| formula | space group | case | functional | remark | result |
|---|---|---|---|---|---|
| Ge(BF$_4$)$_2$ | #5 | - | r2SCAN+rVV10 and r2SCAN | - | largest longitudinal e 0.68 C/m²; largest longitudinal d 25.8 pC/N; largest shear d 62.5 pC/N; size of hydrostatic d 9.8 pC/N; largest longitudinal g 202 mV m/N; largest thickness coupling k2 9.6 % |
| Na$_2$PtH$_6$ | #225 | - | DFT-r2SCAN | - | highest polar longitudinal frequency 1886 cm-1 |
| BaZr(PO4)2 | P-3m1 | - | DFT-r2SCAN | has imaginary modes | electronic permittivity 2.92; refractive index 1.71; birefringence 0.004; reflectance below the gap 0.069; electronic polarisability 17.0 Å³ per formula unit; highest polar longitudinal frequency 1209 cm-1 |
| Ba$_2$BiFeO$_6$ | #225 | at 300 kelvin | r2SCAN+U | - | lattice thermal conductivity 5.3 W/(m K); isotopically pure lattice thermal conductivity 5.3 W/(m K); lattice thermal conductivity in 100 nm grains 4.0 W/(m K); lattice thermal diffusivity 2.1 mm²/s; isochoric heat capacity 2.51 MJ/(m³ K); heat capacity weighted anharmonic linewidth percent of frequency 3.0 |
| Ba4Sb2O | I4mm | - | r2SCAN+rVV10 and r2SCAN | - | electron Frohlich coupling 1.04; electron polaron binding 23 meV; electron polaron mass 0.28 m_e; hole Frohlich coupling 1.30; hole polaron binding 28 meV; hole polaron mass 0.47 m_e |
| EuCuP | #194 | - | DFT-r2SCAN | without LO-TO splitting | highest zone-center phonon frequency 294 cm-1 |
| RbLiO | #62 | - | DFT-r2SCAN | - | energy above hull 0.0 meV/atom; cohesive energy 3.24 eV/atom; density 3.56 g/cm³ |
| RuIn$_3$ | #136 | - | DFT-r2SCAN | - | mean linear thermal expansion at 300 K 8.1 ppm/K; mean linear thermal expansion from 300 to 1000 K 8.4 ppm/K; fully quasi harmonic thermal expansion at 300 K 8.5 ppm/K; mean Gruneisen parameter at 300 K 1.27; thermal pressure at 300 K 2.2 MPa/K; zero point swelling 0.29 % of volume |
| ZrTi$_2$O$_6$ | #1 | - | DFT-r2SCAN | signs depend on the cell's orientation | second-harmonic coefficient (d11) -0.14 pm/V; second-harmonic coefficient (d13) -0.02 pm/V; second-harmonic coefficient (d23) -0.01 pm/V; second-harmonic coefficient (d32) 0.00 pm/V |
| CdZnSeS | #160 | at 300 kelvin | DFT-r2SCAN | - | cubic forces at classical thermal displacements percent of harmonic 22; four phonon percent of heat carrying phonons scattering 21; tunnelling percent of conductivity 2 |
| CuAlSiSe4 | I-4 | - | DFT-r2SCAN | - | strongest Raman line 186 cm-1; strongest Raman line percent of area 31; strongest Raman line efficiency 1500 ×10⁻⁹ per cm per sr; total Raman efficiency 4700 ×10⁻⁹ per cm per sr; mean electronic permittivity 6.59 |
| Sc$_2$VTe$_4$ | #8 | at 300 kelvin | r2SCAN+rVV10 | - | lattice thermal conductivity within one 100 nm grain (a) 2.2 W/(m K); lattice thermal conductivity within one 100 nm grain (b) 3.7 W/(m K); lattice thermal conductivity within one 100 nm grain (c) 2.0 W/(m K) |
| Sr4RhTi3O12 | C2/m | - | DFT-r2SCAN | has imaginary modes; may be too low, without LO-TO splitting | highest phonon frequency 838 cm-1 |
| CuZnF$_6$ | #148 | at 300 kelvin | DFT-r2SCAN | - | frequency below which heat is carried in 100 nm grains (50%) 73 cm-1; frequency below which heat is carried in 100 nm grains (90%) 230 cm-1 |
| Ga$_2$SbP | #122 | - | HSE06 with spin–orbit coupling | - | undoped Seebeck coefficient with scattering by density of states (900 K) 68 μV/K |
| InTeBr | #14 | electrons | HSE06 with spin–orbit coupling | - | Seebeck coefficient at 600 K (doping 1e+18 per cm³) -593 μV/K; Seebeck coefficient at 600 K (doping 1e+19 per cm³) -395 μV/K; Seebeck coefficient at 600 K (doping 1e+20 per cm³) -206 μV/K; Seebeck coefficient at 600 K (doping 1e+21 per cm³) -65 μV/K |